Computed values

compound	symmetry	functional	theoretical smallest direct gap [eV]
GeSiO4	F-43m	DSH	9.919